Computed values

- ScBi2GaO6 (R-3), -2% (0001) biaxial strain: GGA-PBEsol computed smallest direct gap 2.585 eV